A kink in the B step (close-packed, with a triangular microfacet) on the (111) surface of Ni [Fm-3m] (Ni atom with coordination number 6 (cutoff 2.94 Å) on the unreconstructed (9 11 5) vicinal surface, kink spacing 6.1 Å, terrace width 7.1 Å) was studied in DFT-PBEsol, where its outward relaxation perpendicular to the vicinal surface relative to the bulk-terminated position equals -0.15 Å, its average bond length change relative to bulk equals -2.8 %, its centroid of the occupied d-projected DOS with respect to EF equals -1.63 eV and its local magnetic moment equals 0.77 Bohr magnetons.
The step along [-12-10] on the (10-10) surface of Co [P6_3/mmc] (vicinal surface: (30-31), unreconstructed, step height: one layer, terrace width: 11.9 Å, terrace termination: short d12, edge termination: lowest PBEsol energy, min. CN: 8 (Co), reported site: Co with CN 9, r_cut = 2.92 Å) was studied in DFT-PBEsol, where its outward relaxation perpendicular to the vicinal surface relative to the bulk-terminated position equals 0.01 Å, its average bond length change relative to bulk equals -0.3 %, its centroid of the occupied d-projected DOS with respect to EF equals -2.06 eV and its local magnetic moment equals 1.73 Bohr magnetons.
The (0001) surface of titanium silicide (TiSi2) [P6_222] (C40 structure, 19.7 Å slab, relaxed in the 1×1 cell, cut between atomic planes 2.19 Å apart, with Ti and Si outermost on both sides, for the outermost Ti atom) was studied in DFT-r2SCAN, where its z − z_bulk (z along the outward surface normal) equals 0.02 Å, its in-plane shift Δr∥ from the bulk lattice site equals 0.00 Å, its partial charge from Bader analysis equals 1.21 e and its shortest Ti-Si interatomic distance equals 2.608 Å.
Within DFT-r2SCAN, the (01-12) surface of tantalum nitride (TaN) [P-6m2] (WC-type structure, 16.3 Å slab relaxed in a 1×1 surface cell, cleaved between planes 0.42 Å apart, N-terminated on one side and Ta-terminated on the other, on the Ta-terminated face, for the topmost Ta atom) (remark: r2SCAN probably overstates the clean faces' magnetism) is found to have a z − z_bulk (z along the outward surface normal) of -0.11 Å, an in-plane shift Δr∥ from the bulk lattice site of 0.01 Å, a partial charge from Bader analysis of 0.97 e, a shortest Ta-N interatomic distance of 2.119 Å and a local magnetic moment of 0.46 Bohr magnetons.
The (211) surface of titanium carbide (TiC) [Fm-3m] (15.9 Å slab, relaxed in the 1×1 cell, a cut that shares one atomic plane's atoms between the two sides, with C outermost on one side and Ti on the other, on the side cut with Ti outermost, for the outermost Ti atom) was studied in DFT-r2SCAN (remark: may depend on the slab's thickness; r2SCAN probably overstates the clean faces' magnetism; the clean faces are a reconstruction, which may need heat to form), where its z − z_bulk (z along the outward surface normal) equals -0.17 Å, its in-plane shift Δr∥ from the bulk lattice site equals 0.11 Å, its partial charge from Bader analysis equals 1.31 e, its shortest Ti-C interatomic distance equals 2.025 Å and its local magnetic moment equals 0.47 Bohr magnetons.
The step along [0-11] (that of faces tilted towards (100)) on the (211) surface of W [Im-3m] (unreconstructed, one layer high, from the vicinal (12 5 5) surface with terraces 15.5 Å wide, mean over the W atoms with 12 neighbours within 3.28 Å) was studied in DFT-PBEsol, where its outward relaxation perpendicular to the vicinal surface relative to the bulk-terminated position equals 0.02 Å, its average bond length change relative to bulk equals -0.8 % and its centroid of the occupied d-projected DOS with respect to EF equals -2.70 eV.
The (101) surface of titanium nitride (Ti2N) [P4_2/mnm] (anti-rutile-type structure, 15.5 Å slab, relaxed in the 1×1 cell, cut between atomic planes 1.05 Å apart, with Ti outermost on both sides, for the Ti atom 1.31 Å below the outermost atom) was studied in DFT-r2SCAN (remark: r2SCAN probably overstates the clean faces' magnetism), where its z − z_bulk (z along the outward surface normal) equals 0.03 Å, its in-plane shift Δr∥ from the bulk lattice site equals 0.06 Å, its partial charge from Bader analysis equals 1.12 e, its shortest Ti-N interatomic distance equals 2.034 Å and its local magnetic moment equals 0.15 Bohr magnetons.
The step along [1-12] on the (110) surface of Rh [Fm-3m] (unreconstructed monolayer-high step modeled by a (11 9 -1) vicinal slab with 10.9 Å terraces, at the Rh site having 8 neighbors within a radius of 3.20 Å) was studied in DFT-PBEsol, where its outward relaxation perpendicular to the vicinal surface relative to the bulk-terminated position equals -0.07 Å, its average bond length change relative to bulk equals -1.4 % and its centroid of the occupied d-projected DOS with respect to EF equals -2.52 eV.
Within DFT-PBEsol, a kink in the step along [1-11] on the (110) surface of RuAl [Pm-3m] (unreconstructed, from the vicinal (10 7 -2) surface with kinks 12.0 Å apart and terraces 8.9 Å wide, the sort of kink that has 0.5 fewer Al atoms than the crystal and its terraces would have, mean over the Al atoms with 10 neighbours within 3.09 Å) is found to have an outward relaxation perpendicular to the vicinal surface relative to the bulk-terminated position of -0.02 Å and an average bond length change relative to bulk of -0.2 %.
Within DFT-r2SCAN, the (111) surface of CoAl intermetallic [Pm-3m] (16.3 Å slab, relaxed (1×1) cell, cleaved between planes 0.81 Å apart, Al- and Co-terminated faces, Co atom 1.46 Å below the topmost atom of the Co-terminated face) is found to have a z − z_bulk (z along the outward surface normal) of 0.01 Å, an in-plane shift Δr∥ from the bulk lattice site of 0.00 Å, a partial charge from Bader analysis of -1.54 e and a shortest Co-Al interatomic distance of 2.428 Å.
Within DFT-r2SCAN, the (0001) surface of titanium silicide (Ti5Si3) [P6_3/mcm] (Mn5Si3-type structure, 15.3 Å slab, relaxed in the 1×1 cell, cut between atomic planes 1.28 Å apart, with Ti outermost on one side and Ti and Si on the other, on the side cut with Ti and Si outermost, for the Ti atom 1.11 Å below the outermost atom) (remark: r2SCAN probably overstates the clean faces' magnetism) is found to have a z − z_bulk (z along the outward surface normal) of 0.17 Å, an in-plane shift Δr∥ from the bulk lattice site of 0.00 Å, a partial charge from Bader analysis of 1.21 e, a shortest Ti-Si interatomic distance of 2.561 Å and a local magnetic moment of 0.09 Bohr magnetons.
The (111) surface of lithium fluoride (LiF) [Fm-3m] (16.1 Å slab cleaved between layers 1.15 Å apart to expose Li and F on opposite faces, positions optimized in the 1×1 cell, lithium lying 0.95 Å below the highest atom of the fluorine face) was studied in DFT-r2SCAN (remark: a lower structure may be missing; may depend on the slab's thickness), where its z − z_bulk (z along the outward surface normal) equals 0.07 Å, its in-plane shift Δr∥ from the bulk lattice site equals 0.00 Å, its partial charge from Bader analysis equals 0.91 e, its shortest Li-F interatomic distance equals 1.884 Å and its local magnetic moment equals 0.00 Bohr magnetons.